Computed values

NiAs-type NbS, r2SCAN structure / LAK + Boltzmann transport with a constant mean free path (remark: not checked against measurements; the lattice has imaginary phonons at 295 K in one or more functionals) / transverse orbital magnetoresistance Δρ/ρ (averaged over three axes, with field times mean free path at 100 T nm) 1.4 % / transverse orbital magnetoresistance Δρ/ρ (averaged over three axes, with field times mean free path at 1000 T nm) 30 % / longitudinal orbital magnetoresistance Δρ/ρ (averaged over three axes, with field times mean free path at 100 T nm) 0.47 % / longitudinal orbital magnetoresistance Δρ/ρ (averaged over three axes, with field times mean free path at 1000 T nm) 13 %
HfRhGe [P-62m], r2SCAN structure / HSE06 + Boltzmann transport with a constant mean free path (remark: not checked against measurements) / transverse orbital magnetoresistance Δρ/ρ (averaged over three axes, with field times mean free path at 100 T nm) 1.5 % / transverse orbital magnetoresistance Δρ/ρ (averaged over three axes, with field times mean free path at 1000 T nm) 54 % / longitudinal orbital magnetoresistance Δρ/ρ (averaged over three axes, with field times mean free path at 100 T nm) 0.70 % / longitudinal orbital magnetoresistance Δρ/ρ (averaged over three axes, with field times mean free path at 1000 T nm) 18 %
rutile OsO2, r2SCAN structure / r2SCAN + spin-orbit coupling + Boltzmann transport with a constant mean free path (remark: not checked against measurements) / transverse orbital magnetoresistance Δρ/ρ (averaged over three axes, with field times mean free path at 100 T nm) 0.66 % / transverse orbital magnetoresistance Δρ/ρ (averaged over three axes, with field times mean free path at 1000 T nm) 25 % / longitudinal orbital magnetoresistance Δρ/ρ (averaged over three axes, with field times mean free path at 100 T nm) 0.33 % / longitudinal orbital magnetoresistance Δρ/ρ (averaged over three axes, with field times mean free path at 1000 T nm) 8.5 %
Ni13Ga9 [C2/m], r2SCAN structure, axes b < c < a / r2SCAN + Boltzmann transport with a constant mean free path (remark: not checked against measurements) / transverse orbital magnetoresistance Δρ/ρ (averaged over three axes, with field times mean free path at 100 T nm) 2.9 % / transverse orbital magnetoresistance Δρ/ρ (averaged over three axes, with field times mean free path at 1000 T nm) 64 % / longitudinal orbital magnetoresistance Δρ/ρ (averaged over three axes, with field times mean free path at 100 T nm) 1.5 % / longitudinal orbital magnetoresistance Δρ/ρ (averaged over three axes, with field times mean free path at 1000 T nm) 25 %
YPdGa2 [Cmcm], r2SCAN structure, axes a < c < b / r2SCAN + Boltzmann transport with a constant mean free path (remark: not checked against measurements) / transverse orbital magnetoresistance Δρ/ρ (averaged over three axes, with field times mean free path at 100 T nm) 0.76 % / transverse orbital magnetoresistance Δρ/ρ (averaged over three axes, with field times mean free path at 1000 T nm) 25 % / longitudinal orbital magnetoresistance Δρ/ρ (averaged over three axes, with field times mean free path at 100 T nm) 0.29 % / longitudinal orbital magnetoresistance Δρ/ρ (averaged over three axes, with field times mean free path at 1000 T nm) 8.8 %
NaBi [P4/mmm], r2SCAN structure / r2SCAN + spin-orbit coupling + Boltzmann transport with a constant mean free path (remark: not checked against measurements; without dispersion, so weakly bound layers or chains may lie too far apart; the lattice has imaginary phonons at 295 K in one or more functionals) / transverse orbital magnetoresistance Δρ/ρ (averaged over three axes, with field times mean free path at 100 T nm) 0.59 % / transverse orbital magnetoresistance Δρ/ρ (averaged over three axes, with field times mean free path at 1000 T nm) 22 % / longitudinal orbital magnetoresistance Δρ/ρ (averaged over three axes, with field times mean free path at 100 T nm) 0.16 % / longitudinal orbital magnetoresistance Δρ/ρ (averaged over three axes, with field times mean free path at 1000 T nm) 6.2 %
Sc2Ni2In [P4/mbm], r2SCAN structure / LAK + Boltzmann transport with a constant mean free path (remark: not checked against measurements) / transverse orbital magnetoresistance Δρ/ρ (averaged over three axes, with field times mean free path at 100 T nm) 2.8 % / transverse orbital magnetoresistance Δρ/ρ (averaged over three axes, with field times mean free path at 1000 T nm) 43 % / longitudinal orbital magnetoresistance Δρ/ρ (averaged over three axes, with field times mean free path at 100 T nm) 0.80 % / longitudinal orbital magnetoresistance Δρ/ρ (averaged over three axes, with field times mean free path at 1000 T nm) 8.8 %
shandite Ni3Sn2S2, r2SCAN structure / HSE06 + Boltzmann transport with a constant mean free path (remark: not checked against measurements) / transverse orbital magnetoresistance Δρ/ρ (averaged over three axes, with field times mean free path at 100 T nm) 1.4 % / transverse orbital magnetoresistance Δρ/ρ (averaged over three axes, with field times mean free path at 1000 T nm) 47 % / longitudinal orbital magnetoresistance Δρ/ρ (averaged over three axes, with field times mean free path at 100 T nm) 1.1 % / longitudinal orbital magnetoresistance Δρ/ρ (averaged over three axes, with field times mean free path at 1000 T nm) 26 %
CaNiIn2 [Cmcm], r2SCAN structure, axes a < c < b / HSE06 + Boltzmann transport with a constant mean free path (remark: not checked against measurements) / transverse orbital magnetoresistance Δρ/ρ (averaged over three axes, with field times mean free path at 100 T nm) 2.5 % / transverse orbital magnetoresistance Δρ/ρ (averaged over three axes, with field times mean free path at 1000 T nm) 53 % / longitudinal orbital magnetoresistance Δρ/ρ (averaged over three axes, with field times mean free path at 100 T nm) 0.82 % / longitudinal orbital magnetoresistance Δρ/ρ (averaged over three axes, with field times mean free path at 1000 T nm) 19 %
Li2AuTl [F-43m], r2SCAN structure / HSE06 + Boltzmann transport with a constant mean free path (remark: not checked against measurements; the lattice has imaginary phonons at 295 K in one or more functionals) / transverse orbital magnetoresistance Δρ/ρ (averaged over three axes, with field times mean free path at 100 T nm) 0.31 % / transverse orbital magnetoresistance Δρ/ρ (averaged over three axes, with field times mean free path at 1000 T nm) 16 % / longitudinal orbital magnetoresistance Δρ/ρ (averaged over three axes, with field times mean free path at 100 T nm) 0.21 % / longitudinal orbital magnetoresistance Δρ/ρ (averaged over three axes, with field times mean free path at 1000 T nm) 9.8 %
Zr2Be17 [R-3m], r2SCAN structure / r2SCAN + Boltzmann transport with a constant mean free path (remark: not checked against measurements) / transverse orbital magnetoresistance Δρ/ρ (averaged over three axes, with field times mean free path at 100 T nm) 3.3 % / transverse orbital magnetoresistance Δρ/ρ (averaged over three axes, with field times mean free path at 1000 T nm) 67 % / longitudinal orbital magnetoresistance Δρ/ρ (averaged over three axes, with field times mean free path at 100 T nm) 2.0 % / longitudinal orbital magnetoresistance Δρ/ρ (averaged over three axes, with field times mean free path at 1000 T nm) 30 %
IrSn2 [Fm-3m], r2SCAN structure / PBEsol + Boltzmann transport with a constant mean free path (remark: not checked against measurements) / transverse orbital magnetoresistance Δρ/ρ (averaged over three axes, with field times mean free path at 100 T nm) 1.5 % / transverse orbital magnetoresistance Δρ/ρ (averaged over three axes, with field times mean free path at 1000 T nm) 25 % / longitudinal orbital magnetoresistance Δρ/ρ (averaged over three axes, with field times mean free path at 100 T nm) 1.7 % / longitudinal orbital magnetoresistance Δρ/ρ (averaged over three axes, with field times mean free path at 1000 T nm) 23 %
CsC8 [P6/mmm], r2SCAN structure / LAK + Boltzmann transport with a constant mean free path (remark: not checked against measurements) / transverse orbital magnetoresistance Δρ/ρ (averaged over three axes, with field times mean free path at 100 T nm) 0.65 % / transverse orbital magnetoresistance Δρ/ρ (averaged over three axes, with field times mean free path at 1000 T nm) 29 % / longitudinal orbital magnetoresistance Δρ/ρ (averaged over three axes, with field times mean free path at 100 T nm) 0.64 % / longitudinal orbital magnetoresistance Δρ/ρ (averaged over three axes, with field times mean free path at 1000 T nm) 17 %
La2Zn5Sn [Cmcm], r2SCAN structure, axes a < c < b / PBEsol + Boltzmann transport with a constant mean free path (remark: not checked against measurements) / transverse orbital magnetoresistance Δρ/ρ (averaged over three axes, with field times mean free path at 100 T nm) 3.5 % / transverse orbital magnetoresistance Δρ/ρ (averaged over three axes, with field times mean free path at 1000 T nm) 78 % / longitudinal orbital magnetoresistance Δρ/ρ (averaged over three axes, with field times mean free path at 100 T nm) 1.8 % / longitudinal orbital magnetoresistance Δρ/ρ (averaged over three axes, with field times mean free path at 1000 T nm) 30 %
CaCu5-type SrPt5, r2SCAN structure / PBEsol + Boltzmann transport with a constant mean free path (remark: not checked against measurements) / transverse orbital magnetoresistance Δρ/ρ (averaged over three axes, with field times mean free path at 100 T nm) 2.5 % / transverse orbital magnetoresistance Δρ/ρ (averaged over three axes, with field times mean free path at 1000 T nm) 52 % / longitudinal orbital magnetoresistance Δρ/ρ (averaged over three axes, with field times mean free path at 100 T nm) 0.95 % / longitudinal orbital magnetoresistance Δρ/ρ (averaged over three axes, with field times mean free path at 1000 T nm) 13 %
NiGa5 [I4/mcm], r2SCAN structure / HSE06 + Boltzmann transport with a constant mean free path (remark: not checked against measurements) / transverse orbital magnetoresistance Δρ/ρ (averaged over three axes, with field times mean free path at 100 T nm) 4.0 % / transverse orbital magnetoresistance Δρ/ρ (averaged over three axes, with field times mean free path at 1000 T nm) 110 % / longitudinal orbital magnetoresistance Δρ/ρ (averaged over three axes, with field times mean free path at 100 T nm) 2.2 % / longitudinal orbital magnetoresistance Δρ/ρ (averaged over three axes, with field times mean free path at 1000 T nm) 33 %
gamma-TiH [P4_2/mmc], r2SCAN structure / LAK + Boltzmann transport with a constant mean free path (remark: not checked against measurements; the lattice has imaginary phonons at 295 K in one or more functionals) / transverse orbital magnetoresistance Δρ/ρ (averaged over three axes, with field times mean free path at 100 T nm) 1.2 % / transverse orbital magnetoresistance Δρ/ρ (averaged over three axes, with field times mean free path at 1000 T nm) 40 % / longitudinal orbital magnetoresistance Δρ/ρ (averaged over three axes, with field times mean free path at 100 T nm) 0.17 % / longitudinal orbital magnetoresistance Δρ/ρ (averaged over three axes, with field times mean free path at 1000 T nm) 5.4 %
half-Heusler ZrNiBi, r2SCAN structure / r2SCAN + spin-orbit coupling + Boltzmann transport with a constant mean free path (remark: not checked against measurements) / transverse orbital magnetoresistance Δρ/ρ (averaged over three axes, with field times mean free path at 100 T nm) 0.43 % / transverse orbital magnetoresistance Δρ/ρ (averaged over three axes, with field times mean free path at 1000 T nm) 12 % / longitudinal orbital magnetoresistance Δρ/ρ (averaged over three axes, with field times mean free path at 100 T nm) 0.21 % / longitudinal orbital magnetoresistance Δρ/ρ (averaged over three axes, with field times mean free path at 1000 T nm) 3.2 %
Lu7Te [Cmcm], r2SCAN structure, axes a < b < c / r2SCAN + spin-orbit coupling + Boltzmann transport with a constant mean free path (remark: not checked against measurements; a lower, magnetic state may exist) / transverse orbital magnetoresistance Δρ/ρ (averaged over three axes, with field times mean free path at 100 T nm) 3.2 % / transverse orbital magnetoresistance Δρ/ρ (averaged over three axes, with field times mean free path at 1000 T nm) 120 % / longitudinal orbital magnetoresistance Δρ/ρ (averaged over three axes, with field times mean free path at 100 T nm) 0.41 % / longitudinal orbital magnetoresistance Δρ/ρ (averaged over three axes, with field times mean free path at 1000 T nm) 6.5 %
K2Hg7 [P-3m1], r2SCAN structure / HSE06 + Boltzmann transport with a constant mean free path (remark: not checked against measurements) / transverse orbital magnetoresistance Δρ/ρ (averaged over three axes, with field times mean free path at 100 T nm) 3.1 % / transverse orbital magnetoresistance Δρ/ρ (averaged over three axes, with field times mean free path at 1000 T nm) 69 % / longitudinal orbital magnetoresistance Δρ/ρ (averaged over three axes, with field times mean free path at 100 T nm) 1.3 % / longitudinal orbital magnetoresistance Δρ/ρ (averaged over three axes, with field times mean free path at 1000 T nm) 21 %
Ba2Mg17 [R-3m], r2SCAN structure / PBEsol + Boltzmann transport with a constant mean free path (remark: not checked against measurements) / transverse orbital magnetoresistance Δρ/ρ (averaged over three axes, with field times mean free path at 100 T nm) 12 % / transverse orbital magnetoresistance Δρ/ρ (averaged over three axes, with field times mean free path at 1000 T nm) 210 % / longitudinal orbital magnetoresistance Δρ/ρ (averaged over three axes, with field times mean free path at 100 T nm) 6.5 % / longitudinal orbital magnetoresistance Δρ/ρ (averaged over three axes, with field times mean free path at 1000 T nm) 69 %
CaAg2 [Imma], r2SCAN structure, axes a < b < c / r2SCAN + spin-orbit coupling + Boltzmann transport with a constant mean free path (remark: not checked against measurements) / transverse orbital magnetoresistance Δρ/ρ (averaged over three axes, with field times mean free path at 100 T nm) 2.4 % / transverse orbital magnetoresistance Δρ/ρ (averaged over three axes, with field times mean free path at 1000 T nm) 50 % / longitudinal orbital magnetoresistance Δρ/ρ (averaged over three axes, with field times mean free path at 100 T nm) 1.4 % / longitudinal orbital magnetoresistance Δρ/ρ (averaged over three axes, with field times mean free path at 1000 T nm) 22 %
La2Al3Ge4 [Cmce], r2SCAN structure, axes a < c < b / HSE06 + Boltzmann transport with a constant mean free path (remark: not checked against measurements) / transverse orbital magnetoresistance Δρ/ρ (averaged over three axes, with field times mean free path at 100 T nm) 2.7 % / transverse orbital magnetoresistance Δρ/ρ (averaged over three axes, with field times mean free path at 1000 T nm) 57 % / longitudinal orbital magnetoresistance Δρ/ρ (averaged over three axes, with field times mean free path at 100 T nm) 1.2 % / longitudinal orbital magnetoresistance Δρ/ρ (averaged over three axes, with field times mean free path at 1000 T nm) 20 %
Pd3TlH [Pm-3m], r2SCAN structure / r2SCAN + Boltzmann transport with a constant mean free path (remark: not checked against measurements) / transverse orbital magnetoresistance Δρ/ρ (averaged over three axes, with field times mean free path at 100 T nm) 1.3 % / transverse orbital magnetoresistance Δρ/ρ (averaged over three axes, with field times mean free path at 1000 T nm) 54 % / longitudinal orbital magnetoresistance Δρ/ρ (averaged over three axes, with field times mean free path at 100 T nm) 0.23 % / longitudinal orbital magnetoresistance Δρ/ρ (averaged over three axes, with field times mean free path at 1000 T nm) 5.8 %
Sc2Au2Sn [P4/mbm], r2SCAN structure / r2SCAN + spin-orbit coupling + Boltzmann transport with a constant mean free path (remark: not checked against measurements) / transverse orbital magnetoresistance Δρ/ρ (averaged over three axes, with field times mean free path at 100 T nm) 0.93 % / transverse orbital magnetoresistance Δρ/ρ (averaged over three axes, with field times mean free path at 1000 T nm) 42 % / longitudinal orbital magnetoresistance Δρ/ρ (averaged over three axes, with field times mean free path at 100 T nm) 0.44 % / longitudinal orbital magnetoresistance Δρ/ρ (averaged over three axes, with field times mean free path at 1000 T nm) 10 %
LiAu3Sn4 [P63mc], r2SCAN structure / HSE06 + Boltzmann transport with a constant mean free path (remark: not checked against measurements) / transverse orbital magnetoresistance Δρ/ρ (averaged over three axes, with field times mean free path at 100 T nm) 1.9 % / transverse orbital magnetoresistance Δρ/ρ (averaged over three axes, with field times mean free path at 1000 T nm) 43 % / longitudinal orbital magnetoresistance Δρ/ρ (averaged over three axes, with field times mean free path at 100 T nm) 0.66 % / longitudinal orbital magnetoresistance Δρ/ρ (averaged over three axes, with field times mean free path at 1000 T nm) 8.9 %
LiSn [P2/m], r2SCAN structure, axes b < a < c / r2SCAN + spin-orbit coupling + Boltzmann transport with a constant mean free path (remark: not checked against measurements) / transverse orbital magnetoresistance Δρ/ρ (averaged over three axes, with field times mean free path at 100 T nm) 2.7 % / transverse orbital magnetoresistance Δρ/ρ (averaged over three axes, with field times mean free path at 1000 T nm) 53 % / longitudinal orbital magnetoresistance Δρ/ρ (averaged over three axes, with field times mean free path at 100 T nm) 1.3 % / longitudinal orbital magnetoresistance Δρ/ρ (averaged over three axes, with field times mean free path at 1000 T nm) 28 %
Heusler Ni2ZrGa [Fm-3m], r2SCAN structure / r2SCAN + Boltzmann transport with a constant mean free path (remark: not checked against measurements; the lattice has imaginary phonons at 295 K in one or more functionals) / transverse orbital magnetoresistance Δρ/ρ (averaged over three axes, with field times mean free path at 100 T nm) 1.4 % / transverse orbital magnetoresistance Δρ/ρ (averaged over three axes, with field times mean free path at 1000 T nm) 41 % / longitudinal orbital magnetoresistance Δρ/ρ (averaged over three axes, with field times mean free path at 100 T nm) 1.1 % / longitudinal orbital magnetoresistance Δρ/ρ (averaged over three axes, with field times mean free path at 1000 T nm) 17 %
TaRh2 [Pnma], r2SCAN structure, axes b < a < c / r2SCAN + spin-orbit coupling + Boltzmann transport with a constant mean free path (remark: not checked against measurements) / transverse orbital magnetoresistance Δρ/ρ (averaged over three axes, with field times mean free path at 100 T nm) 2.9 % / transverse orbital magnetoresistance Δρ/ρ (averaged over three axes, with field times mean free path at 1000 T nm) 89 % / longitudinal orbital magnetoresistance Δρ/ρ (averaged over three axes, with field times mean free path at 100 T nm) 0.85 % / longitudinal orbital magnetoresistance Δρ/ρ (averaged over three axes, with field times mean free path at 1000 T nm) 15 %
LiYGa4 [P-6m2], r2SCAN structure / LAK + Boltzmann transport with a constant mean free path (remark: not checked against measurements) / transverse orbital magnetoresistance Δρ/ρ (averaged over three axes, with field times mean free path at 100 T nm) 2.7 % / transverse orbital magnetoresistance Δρ/ρ (averaged over three axes, with field times mean free path at 1000 T nm) 160 % / longitudinal orbital magnetoresistance Δρ/ρ (averaged over three axes, with field times mean free path at 100 T nm) 0.27 % / longitudinal orbital magnetoresistance Δρ/ρ (averaged over three axes, with field times mean free path at 1000 T nm) 5.6 %
pyrochlore Bi2Ir2O7, r2SCAN structure / r2SCAN + spin-orbit coupling + Boltzmann transport with a constant mean free path (remark: not checked against measurements) / transverse orbital magnetoresistance Δρ/ρ (averaged over three axes, with field times mean free path at 100 T nm) 2.1 % / transverse orbital magnetoresistance Δρ/ρ (averaged over three axes, with field times mean free path at 1000 T nm) 41 % / longitudinal orbital magnetoresistance Δρ/ρ (averaged over three axes, with field times mean free path at 100 T nm) 0.44 % / longitudinal orbital magnetoresistance Δρ/ρ (averaged over three axes, with field times mean free path at 1000 T nm) 7.5 %
Ca7Tl3N2 [Cmmm], r2SCAN structure, axes c < a < b / r2SCAN + spin-orbit coupling + Boltzmann transport with a constant mean free path (remark: not checked against measurements) / transverse orbital magnetoresistance Δρ/ρ (averaged over three axes, with field times mean free path at 100 T nm) 1.2 % / transverse orbital magnetoresistance Δρ/ρ (averaged over three axes, with field times mean free path at 1000 T nm) 44 % / longitudinal orbital magnetoresistance Δρ/ρ (averaged over three axes, with field times mean free path at 100 T nm) 0.33 % / longitudinal orbital magnetoresistance Δρ/ρ (averaged over three axes, with field times mean free path at 1000 T nm) 7.9 %